First-principles data

rVV10 run on VTaNbC3 (space group No. 156), substitutional hafnium on the niobium site, 1/4 substitution (remark: doubtful: it includes the strain energy of another functional's geometry) finished: substitutional energy = -1.13 eV
GGA-PBEsol run on CdZnAl4O8 (space group F-43m), neutral Al vacancy, 28-atom cell finished: net spin magnetisation per cell = 3 μB, max. atomic spin moment ms = 0.418 μB
PBE+D3(BJ) run on ordered NbS1.5Te0.5 (space group No. 31), neutral vacancy on the niobium sublattice (5-fold site), periodic cell with 24 atoms finished: mean outward relaxation of the nearest neighbours around the defect = -0.102 Å, maximum host-atom displacement = 1.393 Å
LDA run on ordered PbSe0.25S0.75 (space group No. 221) (remark: doubtful: the cell and its end members may not have kept one structure) finished: energy relative to the composition-weighted average of PbS and PbSe in their Fm-3m forms = 9.304 meV/atom
GGA-PBE run on HfSnO4 (space group No. 12), (100) slab, film thickness 10.5 Å finished: ionization potential = 5.96 eV
r²SCAN run on Na2CdSnS4 (space group No. 121), (001) slab, film thickness 16.4 Å (remark: doubtful: it includes the strain energy of another functional's geometry) finished: surface energy γ = 0.79 J m-2
PBE0@PBE run on Hf2SnS3Se3 (space group Cm), sheet, 2 layers finished: computed energy band gap = 1.81 eV
GGA-PBE run on L10 NiZn (space group P4/mmm), (110) surface, 7.7 Å film (remark: doubtful) finished: average DOS within approximately ±0.2 eV of the Fermi level = 0.518 states/eV per atom
HSE06@PBE run on In3AlGaP5 (space group No. 8), (010) slab, film thickness 6.0 Å finished: computed minimum vertical band gap = 1.373 eV
mBJ run on SrSnN2 (space group No. 129), substitutional bismuth on the tin site, 1/8 substitution finished: computed max. energy gap near EF = 0.302 eV, computed occupied-unoccupied gap = 0.000 eV
LDA run on SrSe (space group Fm-3m) finished: unit-cell parameter a = 6.135 Å; vs measured: a = 6.243 Å (NaCl type, 298 K)
GGA-PBE run on Pb3HgSeTe3 (space group No. 38), neutral vacancy on the tellurium sublattice (next to 2 Hg and 4 Pb), 32-atom cell, μi = μi(pure element) (remark: doubtful: it includes the strain energy of another functional's geometry) finished: ΔEf = 1.86 eV